| Formula | Space group | Case | Functional | Remark | Result |
|---|---|---|---|---|---|
| aluminum arsenide | - | O_As-H_i associate, charge +2 | DFT (r2SCAN) | - | average Bader charge of 2 As atoms 4.0 Å from the defect center -1.99 e; Al QTAIM charge (single atom, 4.0 Å from the defect centre, lower-valued of 2 site types there) 1.90 e; 2-atom average QTAIM charge for the higher-valued of 2 kinds of Al site 4.0 Å from the defect centre 2.00 e; average Bader charge of 2 As atoms 4.4 Å from the defect center -1.99 e; net atomic charge from Bader analysis for one As atom 5.0 Å from the center of the defect -1.99 e |
| α-cristobalite SiO2(101) with 4.9 Q³ silanols/nm² | - | O atom (in C8H24N4O3Ta; bonded to H and O) of the adsorbed product of the step O-Ta(NMe2)4* + O3 → O-Ta(NMe2)3(NMeCH2-OOOH)* (earlier: Ta(NMe2)5 binds at O-H and loses NMe2 as HNMe2), coverage 0.61 per nm² | r²SCAN+rVV10 | the product may have lower forms | r(O-H) 0.97 Å; bond length d(O-O) 1.41 Å; z − z(top heavy atom of the adsorbate-free surface) 1.3 Å |
| iridium monosilicide | Pnma, #62 | gallium diffusing by the vacancy mechanism, on Si's site, paired with a vacancy of Si, axes b < a < c | DFT (r2SCAN) | this method missed its lab check | activation energy of diffusion at a fixed vacancy concentration 1.02 eV |
| gas-phase dissociation LaEt2(OH)⁺ (rearranged) → LaEt(OH)⁺ (rearranged) + C2H5 | - | - | ωB97M-V//ωB97X-D3(BJ) | not checked against measurements | dissociation energy at 0 K 0.75 eV |
| aqueous cleavage of the Si-Ge bond of SiH2-Ge on an edge of a ten-atom cage cut from silicon and capped with H, as on a (100) face, with Si elsewhere (a cluster model of SiGe) by water | - | 3 further explicit waters, in pure water, an alternative to the lowest path found, associative path | ωB97M-V/SMD//B3LYP-D4 | this method missed its lab check; rough, as a constrained structure stands in for a saddle; a structure keeps a stray imaginary mode; ωB97M-V's barriers for Ge and SiGe are far above those from measured etch rates | activation free energy at 25 °C (largest rise from the reactants or any earlier minimum) 102.4 kJ/mol |
| monoclinic hafnium oxide | P21/c, #14 | Os_Hf, charge +1, spin 3/2, about C1 symmetry, nucleus: O with 1 Os at 1.95 Å and 2 Hf at 2.19 to 2.22 Å, 1.95 Å from the atom with the most spin | r²SCAN on HSE06 geometries | in a test radical the isotropic part was over 25% off the all-electron value | ¹⁷O A_iso -7.64 MHz; axial component of the ¹⁷O hyperfine tensor, (A∥ − A_iso)/2 -4.84 MHz |
| Si(110), with one F on each top Si atom | - | etch step (*Si)(*SiF)2SiF + F2(g) → (*Si)(*SiF)SiF2 + *SiF2 (F2 breaking the Si-Si chain bond), 1.25 nm² cell | HSE06-D3(BJ)//r²SCAN+rVV10 | its k-points omit Γ, so the gap may be too wide; the molecule's second half may instead land elsewhere or escape | calculated energy gap Eg of the thin slab with its surface states after reaction, before product desorption 2.45 eV |
| the reaction Hf(N(CH3)2)3(Cp)* → Hf(N(CH3)2)3* + (Cp)* on Si-terminated HfSi(210) (axes b < c < a) | - | - | harmonic transition-state theory on optB88-vdW//rev-vdW-DF2 | the same calculation in rev-vdW-DF2 missed its lab check on barriers; DFT didn't follow the whole path | log10(k1/s⁻¹), forward step, T = 200 °C 8.0; log10(k1/s⁻¹), forward step, T = 300 °C 8.9; log10(k1/s⁻¹), forward step, T = 400 °C 9.5; log10 of the backward rate constant in site⁻¹ s⁻¹ at 300 °C and unit coverages -4.4; log10 of the reactive sticking coefficient at 300 °C 0.0 |
| β-Si3N4(0001) with OH at 6.0 × 10¹⁴ cm⁻² and NH at 6.0 × 10¹⁴ cm⁻² | - | reaction O-H* + WF6 → O-WF5* + HF (first ligand exchange), 1.50 nm² cell | rev-vdW-DF2//r²SCAN+rVV10 | not checked against measurements; includes a rearrangement of the surface; other bonds change too | reactant adsorption energy (negative if bound) -0.39 eV |
| aqueous [Co(HSO4)(H2O)5]²⁺ | - | octahedral, singlet, ligand bound by 1 sulfuryl O, protonated at sulfuryl O; ligand, in any protonation state: sulfate | B3LYP-D4/C-PCM with no outer waters | - | O–H distance for the bond involving the most positive hydrogen atom 0.977 Å; ZPVE 424.3 kJ/mol; coordination number of Co 6 |
| Si/Ti-terminated (131) surface of C54-structured TiSi2 containing one Ru-on-Si point defect at a depth of 4.6 Å | - | axes a < b < c | BEEF-vdW on rescaled rev-vdW-DF2 geometries | the same calculation in rev-vdW-DF2 missed its lab check on pure metals | substitution energy of Ru for Si relative to bulk Ru and bulk Si 1.38 eV |
| reaction SiH3N(CH3)2* → N(CH3)2* + SiH3* on Si-terminated NbSi2(10-12) precovered with 3.9 N(CH3)2 per nm² | - | 1.53 nm² cell | harmonic transition-state theory on rev-vdW-DF2 | this method missed its lab check on clean surfaces' barriers; an adsorbed state may be short-lived; the layer rearranges into a higher form than its reference, and a lower one may exist; the barrier may be far too high, as the top wasn't joined to the reactant; a lower path, on which other bonds change too, may exist; no saddle, as the path falls straight to the products; may be too fast, as any rise to the separated fragments isn't counted | log10(k1/s⁻¹), forward step, T = 200 °C -2.3; log10(k1/s⁻¹), forward step, T = 300 °C -0.3; log10(k1/s⁻¹), forward step, T = 400 °C 1.1 |
| amorphous Ga-Zn oxide (Ga:Zn = 1:2) | - | O atom (bonded to 1 Ga and 3 Zn; 2.88 Å from the defect) at an O vacancy holding one H (charge +1; as H on metal; the missing O was bonded to 2 Ga and 1 Zn; nearest metals Zn at 1.9 Å, Ga at 2.0 Å, Ga at 2.4 Å, Zn at 3.2 Å and Ga at 3.3 Å) | HSE06 on r²SCAN geometries | such values missed their lab check; a learned potential made the glass | ¹⁷O QCC (C_Q) -2.77 MHz |
| OH on fluorinated α-Al2O3(1-102) (8.2 terminal and 8.2 bridging F per nm²) | - | coverage 0.82 per nm², intact | r²SCAN+rVV10 | not checked against measurements; the gap nearly closes, so it's sensitive to the cell and method; the surface is metastable, as it has a lower form; a bond of the surface opens | energy of adsorption, negative when adsorption is favorable -1.68 eV |
| amorphous Ga-Zn mixed oxide with a molar Ga-to-Zn ratio of 2:1 | - | H atom (of a hydroxyl; nearest O at 0.988 and 1.63 Å; its O has Zn at 1.85 Å (which has 4 O), Zn at 1.95 Å (3 O)) at interstitial H (charge -1; as a hydroxyl; nearest metals Zn at 2.3 Å, Ga at 2.4 Å, Ga at 2.5 Å, Zn at 2.6 Å and Ga at 3.3 Å) | DFT (r2SCAN) | such values missed their lab check, which had only other elements; a learned potential made the glass; it may ionize in a larger cell; metals trap two of the electrons | ²H quadrupole coupling C_Q (eQV_zz/h) 0.214 MHz; quadrupolar asymmetry 0.06 |
| gas-phase ligand exchange Sc(Me-amd)Cp2 + SiH3N(CH3)2 → Sc(N(CH3)2)Cp2 + SiH3N(C(CH3)(NCH3))(CH3) | - | Me-amd: N,N'-dimethylacetamidinate | PW6B95-D3(BJ)//ωB97X-D3(BJ) | not checked against measurements | H(products) − H(reactants) at 298 K 106.8 kJ/mol |